DFT results

AuAgInSn (space group No. 25), 1/1 SL by DFT-PBEsol -> average distance from In to its 6 nearest neighbors 2.832 Å